Simulation summary

At the harmonic transition-state theory on r²SCAN+rVV10//rev-vdW-DF2 level, the reaction MoH2Cp2* → MoH2(cyclo[CCHCHCHCH])(Cp)* + H* on Mo(110) precovered with 1.7 (Cp) per nm² (surface cell area 1.75 nm²) (remark: the same calculation in rev-vdW-DF2 missed its lab check on clean surfaces' barriers; may be too fast, as any rise to the separated fragments isn't counted) shows a log10 of the forward rate coefficient in s⁻¹ at 200 °C of 3.7, a log10 of the forward rate coefficient in s⁻¹ at 300 °C of 5.3, a log10 of the forward rate coefficient in s⁻¹ at 400 °C of 6.5 and a log10 of the reactive sticking probability at 300 °C, assuming no blocking by the layer of 0.0. At the harmonic transition-state theory on RPBE//rev-vdW-DF2 level, the reaction CH3CH2C(O)CHCCHCHCH* → CH3CHC(O)CHCCHCHCH* + H* on Ru(0001) shows a log10 of the forward rate coefficient in s⁻¹ at 200 °C of 9.6, a log10 of the forward rate coefficient in s⁻¹ at 300 °C of 10.1, a log10 of the forward rate coefficient in s⁻¹ at 400 °C of 10.5 and a 300 °C reverse rate constant per site at unit coverages, log10(k/s⁻¹) of 7.2. At the harmonic transition-state theory on optB88-vdW//rev-vdW-DF2 level, the reaction CCHCCHCO* → CHCCHC* + CO* on Rh(111) (remark: the same calculation in rev-vdW-DF2 missed its lab check on barriers) shows a log10 of the forward rate coefficient in s⁻¹ at 200 °C of 6.4, a log10 of the forward rate coefficient in s⁻¹ at 300 °C of 7.8, a log10 of the forward rate coefficient in s⁻¹ at 400 °C of 8.8 and a 300 °C reverse rate constant per site at unit coverages, log10(k/s⁻¹) of 1.6. At the harmonic transition-state theory on RPBE//rev-vdW-DF2 level, the reaction Ir(EtCp)(cod)* → Ir(cyclo[C(CHCH3)CHCHCHCH])(cod)* + H* on Ir(111) precovered with 5.0 O per nm² (1.61 nm² cell, cod: 1,5-cyclooctadiene) (remark: may be too fast, as any rise to the separated fragments isn't counted) shows a log10 of the forward rate coefficient in s⁻¹ at 200 °C of -0.8, a log10 of the forward rate coefficient in s⁻¹ at 300 °C of 1.6 and a log10 of the forward rate coefficient in s⁻¹ at 400 °C of 3.3. According to harmonic transition-state theory on optB88-vdW//rev-vdW-DF2, the reaction CH2NH* → CH2* + NH* on Si-terminated PtSi(011) (axes b < a < c) (remark: the same calculation in rev-vdW-DF2 missed its lab check on barriers) has a log10 of the forward rate coefficient in s⁻¹ at 200 °C of -2.9, a log10 of the forward rate coefficient in s⁻¹ at 300 °C of 0.1, a log10 of the forward rate coefficient in s⁻¹ at 400 °C of 2.3 and a log10 γ at 300 °C, γ = reaction probability per gas-surface collision of -0.4.